| Formula | Case | Method | Remark | Result |
|---|---|---|---|---|
| amorphous In-Ga-Zn oxide (In:Ga:Zn = 1:1:4) | Zn atom (neighbours O at 1.99, 2.00, 2.07 and 2.16 Å; H at 1.87 Å; nearest metal Zn at 2.99 Å; 1.87 Å from the defect) at an O vacancy holding two H (charge +1; as two H on metals; the missing O was bonded to 2 In and 2 Zn; nearest metals Zn at 2.0 Å, In at 2.0 Å, Zn at 2.2 Å, In at 2.9 Å and Ga at 3.0 Å) | r²SCAN | a learned potential made the glass; the structure isn't a minimum in HSE06; the isotropic part lacks core polarization; this form is never the stable one in HSE06 | A_iso(⁶⁷Zn) -16.7 MHz; smallest-magnitude principal value of the ⁶⁷Zn hyperfine tensor -5.6 MHz; ⁶⁷Zn hyperfine coupling Ayy (intermediate-magnitude principal value) -18.8 MHz; ⁶⁷Zn hyperfine principal value (largest in magnitude) -25.7 MHz |
| amorphous 1:1:2 indium-gallium-zinc oxide | Zn atom (neighbours O at 1.91, 1.98 and 2.05 Å; nearest metal In at 3.00 Å; 2.16 Å from the defect) at an O vacancy holding one H (charge 0; as H on metal; the missing O was bonded to 1 In and 2 Zn; nearest metals In at 1.6 Å, Zn at 2.2 Å, Zn at 2.4 Å, Zn at 3.1 Å and Ga at 3.4 Å) | r²SCAN | not checked against measurements; a learned potential made the glass; it may ionize in a larger cell; the isotropic part lacks core polarization; this form is never the stable one in HSE06 | A_iso(⁶⁷Zn) 92.0 MHz; smallest-magnitude principal value of the ⁶⁷Zn hyperfine tensor 86.0 MHz; ⁶⁷Zn hyperfine coupling Ayy (intermediate-magnitude principal value) 89.0 MHz; ⁶⁷Zn hyperfine principal value (largest in magnitude) 102 MHz |
| a-InGaZnO₄ obtained at a quenching rate of 3 K ps⁻¹ | metal with the most spin at interstitial H (charge 0; with a neutral H atom or a hole on O) | HSE06 on r2SCAN geometries | a learned potential made the glass; the isotropic part lacks core polarization; such forms are almost never the stable ones; some sites ionize in HSE06 | isotropic ⁶⁷Zn hyperfine coupling (mean over 12 sites where that is Zn) -46.0 MHz; isotropic ⁶⁷Zn hyperfine coupling (lowest of 12 sites where that is Zn) -73.0 MHz; isotropic ⁶⁷Zn hyperfine coupling (highest of 12 sites where that is Zn) -9.0 MHz; scatter (1σ) of the isotropic ⁶⁷Zn hyperfine coupling (over 12 sites where that is Zn) 18 MHz |
| a-Ga-Zn-O (cation ratio Ga:Zn = 1:1) | Zn atom (neighbours O at 1.90, 1.94, 2.02 and 2.15 Å; nearest metal Ga at 3.05 Å; 6.2 Å from the defect) at an O vacancy holding one H (charge 0; as H on metal; the missing O was bonded to 1 Ga and 3 Zn; nearest metals Zn at 1.7 Å, Zn at 2.0 Å, Ga at 2.2 Å, Zn at 2.3 Å and Ga at 3.3 Å) | HSE06 on r2SCAN geometries | not checked against measurements; a learned potential made the glass; the isotropic part lacks core polarization; this form is never the stable one in HSE06 | A_iso(⁶⁷Zn) 18.2 MHz; smallest-magnitude principal value of the ⁶⁷Zn hyperfine tensor 17.4 MHz; ⁶⁷Zn hyperfine coupling Ayy (intermediate-magnitude principal value) 17.7 MHz; ⁶⁷Zn hyperfine principal value (largest in magnitude) 19.5 MHz |
| a-In-Zn-O (cation ratio In:Zn = 1:2) | Zn atom (neighbours O at 1.90, 1.93, 1.99 and 2.14 Å; H at 1.70 Å; nearest metal Zn at 3.02 Å; 1.7 Å from the defect) at interstitial H (charge 0; as H on metal; nearest metals Zn at 1.7 Å, In at 2.0 Å, Zn at 2.3 Å, In at 2.8 Å and In at 2.9 Å) | LAK on r2SCAN geometries | a learned potential made the glass; the structure isn't a minimum in HSE06; the isotropic part lacks core polarization; this form is never the stable one in HSE06 | A_iso(⁶⁷Zn) -49.8 MHz; smallest-magnitude principal value of the ⁶⁷Zn hyperfine tensor -32.5 MHz; ⁶⁷Zn hyperfine coupling Ayy (intermediate-magnitude principal value) -49.5 MHz; ⁶⁷Zn hyperfine principal value (largest in magnitude) -67.5 MHz |
| a-Ga-Zn-O (cation ratio Ga:Zn = 1:2) | Zn atom (neighbours O at 1.93, 1.96, 2.03 and 2.17 Å; nearest metal Zn at 3.02 Å; 4.6 Å from the defect) at an O vacancy (charge +1; the missing O was bonded to 4 Zn; nearest metals Zn at 1.8 Å, Zn at 2.0 Å, Zn at 2.1 Å, Ga at 2.9 Å and Zn at 3.0 Å) | HSE06 on r2SCAN geometries | not checked against measurements; a learned potential made the glass; the isotropic part lacks core polarization; this form is never the stable one in HSE06 | A_iso(⁶⁷Zn) 12.9 MHz; smallest-magnitude principal value of the ⁶⁷Zn hyperfine tensor 12.3 MHz; ⁶⁷Zn hyperfine coupling Ayy (intermediate-magnitude principal value) 12.7 MHz; ⁶⁷Zn hyperfine principal value (largest in magnitude) 13.9 MHz |
| amorphous 1:3:6 indium-gallium-zinc oxide | Zn atom (neighbours O at 1.90, 1.93, 1.99 and 2.06 Å; nearest metal Ga at 2.71 Å; 4.25 Å from the defect) at an O vacancy (charge +1; the missing O was bonded to 2 Ga and 2 Zn; nearest metals Ga at 1.9 Å, Zn at 2.4 Å, Zn at 2.4 Å, Ga at 2.7 Å and Ga at 3.5 Å) | r²SCAN | not checked against measurements; a learned potential made the glass; the isotropic part lacks core polarization; this form is never the stable one in HSE06 | A_iso(⁶⁷Zn) 6.0 MHz; smallest-magnitude principal value of the ⁶⁷Zn hyperfine tensor 5.3 MHz; ⁶⁷Zn hyperfine coupling Ayy (intermediate-magnitude principal value) 5.7 MHz; ⁶⁷Zn hyperfine principal value (largest in magnitude) 6.9 MHz |
| amorphous 3:1:2 indium-gallium-zinc oxide | Zn atom (neighbours O at 1.92, 2.00, 2.05 and 2.05 Å; H at 1.90 Å; nearest metal Ga at 3.00 Å; 1.9 Å from the defect) at interstitial H (charge 0; as H on metal; nearest metals Zn at 1.9 Å, In at 2.1 Å, In at 2.4 Å, Zn at 2.8 Å and In at 3.3 Å) | HSE06 on r2SCAN geometries | a learned potential made the glass; the structure isn't a minimum in HSE06; the isotropic part lacks core polarization; this form is never the stable one in HSE06 | A_iso(⁶⁷Zn) -28.3 MHz; smallest-magnitude principal value of the ⁶⁷Zn hyperfine tensor -19.0 MHz; ⁶⁷Zn hyperfine coupling Ayy (intermediate-magnitude principal value) -29.4 MHz; ⁶⁷Zn hyperfine principal value (largest in magnitude) -36.6 MHz |
| a-Ga-Zn-O (cation ratio Ga:Zn = 2:1) | Zn atom (neighbours O at 1.92, 1.95 and 2.03 Å; nearest metal Zn at 2.98 Å; 1.91 Å from the defect) at an O vacancy (charge +1; the missing O was bonded to 2 Ga and 1 Zn; nearest metals Zn at 1.9 Å, Ga at 1.9 Å, Ga at 2.5 Å, Ga at 3.1 Å and Ga at 3.2 Å) | r²SCAN | not checked against measurements; a learned potential made the glass; the isotropic part lacks core polarization; this form is never the stable one in HSE06 | A_iso(⁶⁷Zn) 129 MHz; smallest-magnitude principal value of the ⁶⁷Zn hyperfine tensor 121 MHz; ⁶⁷Zn hyperfine coupling Ayy (intermediate-magnitude principal value) 124 MHz; ⁶⁷Zn hyperfine principal value (largest in magnitude) 141 MHz |
| a-Ga-Zn-O (cation ratio Ga:Zn = 1:5) | Zn atom (neighbours O at 1.91, 1.95 and 2.06 Å; nearest metal Zn at 2.55 Å; 2.67 Å from the defect) with the most spin in its sphere at an O vacancy holding one H (charge 0; as H on metal; the missing O was bonded to 1 Ga and 2 Zn; nearest metals Ga at 1.6 Å, Zn at 2.1 Å, Zn at 2.9 Å, Zn at 3.1 Å and Zn at 3.5 Å) | HSE06 on r2SCAN geometries | not checked against measurements; a learned potential made the glass; the isotropic part lacks core polarization; this form is never the stable one in HSE06 | A_iso(⁶⁷Zn) 354 MHz; smallest-magnitude principal value of the ⁶⁷Zn hyperfine tensor 341 MHz; ⁶⁷Zn hyperfine coupling Ayy (intermediate-magnitude principal value) 342 MHz; ⁶⁷Zn hyperfine principal value (largest in magnitude) 380 MHz |
| amorphous 3:2:1 indium-gallium-zinc oxide | Zn atom (neighbours O at 1.97, 2.00, 2.02, 2.08 and 2.10 Å; nearest metal Ga at 2.96 Å; 7.36 Å from the defect) at interstitial H (charge 0; as H on metal; nearest metals Ga at 1.8 Å, In at 2.0 Å, Zn at 2.4 Å, In at 2.5 Å and Ga at 2.8 Å) | HSE06 on r2SCAN geometries | a learned potential made the glass; the structure isn't a minimum in HSE06; the isotropic part lacks core polarization; this form is never the stable one in HSE06 | A_iso(⁶⁷Zn) -44.0 MHz; smallest-magnitude principal value of the ⁶⁷Zn hyperfine tensor -36.5 MHz; ⁶⁷Zn hyperfine coupling Ayy (intermediate-magnitude principal value) -37.2 MHz; ⁶⁷Zn hyperfine principal value (largest in magnitude) -58.3 MHz |
| amorphous 3:1:1 indium-gallium-zinc oxide | Zn atom (neighbours O at 1.92, 1.96, 2.08, 2.08 and 2.19 Å; nearest metal Zn at 2.61 Å; 3.9 Å from the defect) at interstitial H (charge 0; as H on metal; nearest metals In at 1.9 Å, Ga at 2.0 Å, Zn at 2.4 Å, In at 3.5 Å and Zn at 3.6 Å) | LAK on r2SCAN geometries | a learned potential made the glass; the structure isn't a minimum in HSE06; the isotropic part lacks core polarization; this form is never the stable one in HSE06 | A_iso(⁶⁷Zn) -21.5 MHz; smallest-magnitude principal value of the ⁶⁷Zn hyperfine tensor -15.8 MHz; ⁶⁷Zn hyperfine coupling Ayy (intermediate-magnitude principal value) -21.4 MHz; ⁶⁷Zn hyperfine principal value (largest in magnitude) -27.3 MHz |